First-principles data

monoclinic zirconia in P21/c, Sr replacing Zr adjacent to N replacing O, charge +2, spin 1/2, on the O site with 3 Zr at a mean 2.09 Å, about C1 symmetry, nucleus: Zr with 7 O at 2.01 to 2.32 Å and 1 N at 2.63 Å, 2.63 Å from the atom with the most spin by HSE06 (remark: the isotropic part is numerically unsure by about 3 MHz; the isotropic part lacks core polarization) -> isotropic ⁹¹Zr hyperfine coupling a -9.78 MHz